ZrAuLi2 in Pmm2 | MS2 | ΔEf -0.18 eV/atom
SrSnHgO2Br2 in #8 | MACE-MPA-0 (machine-learned potential) | ΔEf -1.56 eV/atom
Ti-Co compound TiCo5 in #65 | DFT-PBEsol | ΔEf -0.17 eV/atom
W-Ti-Al compound WTi2Al in #131 | r2SCAN-L | ΔEf -0.15 eV/atom
ordered Ge0.5Si2.5C in #38 | mBEEF | ΔEf 0.31 eV/atom
NaGaP2Se3S3 in #1 | PET-OMat-S+D3(BJ) (machine-learned potential) | ΔEf -0.50 eV/atom
ordered Hg0.2Zn0.8S0.8Te0.2 in #160 | PET-MAD-S 1.6+D3(BJ) (machine-learned potential) | ΔEf -0.74 eV/atom
Bi3Sb3WO12 in #146 | DFT-PBEsol | ΔEf -1.49 eV/atom
ordered Hf0.5Ti0.5S2 in #31 | DFT (r2SCAN) | ΔEf -1.53 eV/atom
Ca4Cu4As2BiSb in #44 | hybrid DFT (HSE06) | ΔEf -0.79 eV/atom
Ti-Pt-Pd compound TiPtPd in #129 | DFT (r2SCAN) | ΔEf -0.81 eV/atom
MgBeZn2O4 in I-42m | MS0 (remark: doubtful: it includes the strain energy of another functional's geometry) | ΔEf -2.15 eV/atom
Zr2BC in #38 | N12 | ΔEf -0.59 eV/atom
indium scandium aluminum antimonide In3ScAl2Sb6 in #25 | DFT (r2SCAN) | ΔEf -0.30 eV/atom
Ti3VCN3 in #25 | LAK (remark: doubtful: it includes the strain energy of another functional's geometry) | ΔEf -1.48 eV/atom
GaAlPBi in #25 | DFT-PBEsol | ΔEf -0.09 eV/atom
W-Ni-Cu compound WNi4Cu in #216 | hybrid DFT (HSE06) (remark: doubtful: it includes the strain energy of another functional's geometry) | ΔEf 0.26 eV/atom
Cs4Sr4AsPBi2 in I4mm | MACE-MPA-0 (machine-learned potential) | ΔEf -0.73 eV/atom
LiPdAu6 in I4/mmm | TM | ΔEf -0.15 eV/atom
ordered NbAs0.5P0.5 in #8 | DFT (r2SCAN) | ΔEf -0.95 eV/atom
Ag2HgSiSe3Te in #8 | WC (remark: doubtful: it includes the strain energy of another functional's geometry) | ΔEf -0.18 eV/atom
Ta-Ti-W-Mo compound TaTiWMo in #216 | AM05 | ΔEf -0.06 eV/atom
LaYO2BrI in #44 | r2SCAN+D3(BJ) | ΔEf -3.28 eV/atom
Na2SrGeBr6 in R3 | PET-OMAD-S (machine-learned potential) | ΔEf -1.52 eV/atom